InGaZnO₄ (amorphous), Ga atom (bonded to 4 O; 2.98 Å from the defect) at an O vacancy holding one H (charge -1; as H on metal; the missing O was bonded to 2 In and 2 Zn; nearest metals Zn at 1.8 Å, Zn at 2.0 Å, In at 2.1 Å, In at 2.6 Å and Zn at 3.8 Å)
functional: HSE06 on r2SCAN geometries
remark: such values missed their lab check; a learned potential made the glass; it may ionize in a larger cell; metals trap two of the electrons, and in HSE06 such forms are almost never as stable as charge +1
⁷¹Ga quadrupole coupling constant (C_Q): -21.5 MHz